Calculated properties

* α-quartz silica (space group No. 154), complex formed by carbon on the oxygen site and sulfur on the oxygen site, ground-state structure at each charge state q: r²SCAN (remark: not checked against measurements) transition level above valence band (+1/0) 2.81 eV, pressure coefficient of the transition level's height above the valence band (+1/0) 46 meV/GPa, pressure coefficient of the transition level's depth below the conduction band (+1/0) 47 meV/GPa
* amorphous Ga-Zn mixed oxide with a molar Ga-to-Zn ratio of 2:1, Ga atom (bonded to 4 O; 3.51 Å from the defect) at an O vacancy (charge 0; the missing O was bonded to 2 Ga and 1 Zn; nearest metals Zn at 1.3 Å, Ga at 1.6 Å, Ga at 2.8 Å, Ga at 3.2 Å and Ga at 3.5 Å): HSE06 on r2SCAN geometries (remark: such values missed their lab check; a learned potential made the glass; includes a lasting rearrangement of the glass) quadrupole coupling C_Q of ⁷¹Ga 29.8 MHz
* gas-phase reaction RuCl2(CO)3 + HI → RuClI(CO)3 + HCl: r2SCAN-D4//ωB97X-D3(BJ) (remark: the same calculation in ωB97M-V missed its lab check on transition metals' reaction enthalpies) reaction enthalpy at 298 K -30.4 kJ/mol
* H/Ge(111) at a coverage of one H on every top-layer Ge atom, etch step (*Ge)3GeH + F(g) → (*Ge)3Ge• + HF(g) (F• taking H), 1.25 nm² supercell: r2SCAN+rVV10 (remark: its k-points omit Γ, so the gap may be too wide) theoretical gap of the thin slab with its surface states (before the step) 1.49 eV, theoretical gap of the thin slab with its surface states (after the step, with any gaseous product gone) 0.58 eV
* breaking of the Zr–O bond in the ZrO2 model compound Zr(OH)3-OZr(OH)3 by the HO2⁻ ion (its O–O bond remaining unbroken) under aqueous conditions, 3 further explicit waters, etchant at 1 mol/L, a second alternative to the lowest path found, a path on which the metal first binds the new group: PBE0-D3(BJ)/SMD//B3LYP-D4 (remark: this method missed its lab check; the metal has fewer neighbors than in many solids, so may react far more easily than its film; the metal may hold too few waters; ωB97M-V's barriers on metals are below measured ones; forms with a further bridge, which can be much lower, were left out) Gibbs energy barrier at 25 °C (largest rise from the reactants or any minimum reached first) 32.8 kJ/mol
* OH⁻-mediated Ge–O bond cleavage in Ge(GeH3)2(OH)–OGeH3 in water, a cluster model of germanium's native oxide, explicit solvation by 3 further H2O, 1 mol dm⁻³ etchant, by an associative mechanism: PBE0-D3(BJ)/SMD//B3LYP-D4 (remark: this method missed its lab check) Gibbs energy barrier at 25 °C (largest rise from the reactants or any minimum reached first) 42.3 kJ/mol, log10 of the Eyring rate per bond in s⁻¹ (25 °C, 1 mol/L of etchant) 5.4
* gaseous AsH(NEtMe)2, name: bis(ethylmethylamino)arsine: ωB97M-V without VV10//ωB97X-D3(BJ) dipole moment 1.21 D
* clean Ru(0001), band of the umbrella of CH3 bonded to Al (one mode per cell) at the reacting site after the step AlMe2(OiPr) → AlMe(OiPr)* + Me*, 1.0 nm² supercell: r2SCAN+rVV10 (remark: such values missed their lab check in r2SCAN+rVV10; the product may have lower forms) harmonic wavenumber 1181 cm-1, harmonic wavenumber with D in place of H 926 cm-1
* C_O with added H near the a-SiO2/a-InGaZnO4 interface, distance from interface 2 into the amorphous InGaZnO4: 2.5 Å: TASK (remark: one site in one model; one charge is only metastable; the glass itself may hold the carrier; the passivant doesn't stay bonded at the defect; includes a wider rearrangement of the stack; an unsure charge correction; its depth differs with its charge; the same calculation in HSE06 missed its lab check) transition level above valence band of amorphous InGaZnO4 (+5/+4) 2.55 eV
* Al2O3 on SiO2 (both amorphous), O vacancy with added 2 H (charge +2; 0.4 Å into the amorphous Al2O3 from the interface; nearest its centre are H at 0.7 Å, H at 1.4 Å and O at 1.8 Å) in a stack: PBEsol on HSE06 geometries (remark: atoms' shifts narrowly missed their lab check; one small model of the interface; includes a wider rearrangement of the stack) initial-state O 1s binding-energy shift caused by the defect (one atom 1.8 Å from the defect's centre) 2.29 eV, initial-state Si 2p binding-energy shift caused by the defect (one atom 2.1 Å from the defect's centre) 1.19 eV, initial-state Si 2p binding-energy shift caused by the defect (one atom 2.5 Å from the defect's centre) 1.43 eV, initial-state O 1s binding-energy shift caused by the defect (one atom 2.6 Å from the defect's centre, the lower in value of 2 sorts there) 1.23 eV, initial-state O 1s binding-energy shift caused by the defect (one atom 2.6 Å from the defect's centre, the higher in value of 2 sorts there) 1.38 eV, initial-state O 1s binding-energy shift caused by the defect (one atom 2.7 Å from the defect's centre) 1.02 eV
* interstitial O in amorphous In-Ga-Zn-O with an In:Ga:Zn atomic ratio of 3:1:2, averaged across sites: HSE (remark: a learned potential made the glass; not checked against measurements; it may sooner change its charge at most sites; a lower hop is often missed) lowest single-hop barrier (charge 0, the O-O bond passes to another pair of O) 1.40 eV
* CH3C(CH3)NCHCH2 adsorbate on Ni2Al3(10-11), Al-terminated: RPBE//rev-vdW-DF2 (remark: the same calculation in rev-vdW-DF2 missed its lab check on binding energies) harmonic free energy of adsorption at 10 Pa (200 °C) -0.06 eV, harmonic free energy of adsorption at 10 Pa (300 °C) 0.27 eV, harmonic free energy of adsorption at 10 Pa (400 °C) 0.59 eV